DFT results

BaSi$_{2}$ (P4$_{1}$32, #213), keeping the SrSi$_{2}$ lattice | r2SCAN meta-GGA | wavenumber of the lowest-lying optical phonon at the Brillouin zone centre (negative if imaginary) 67.26 cm⁻¹
TiPbSr$_{2}$O$_{6}$ (P4/mmm, #123) | AM05 | wavenumber of the lowest-lying optical phonon at the Brillouin zone centre (negative if imaginary) -260.1 cm⁻¹